Q: What does GGA-PBEsol give for the O3Sc2(11-20) surface (R-3, rhombohedral) (film 5.4 angstroms in thickness)?
A: The VBM depth below vacuum is 5.79 eV.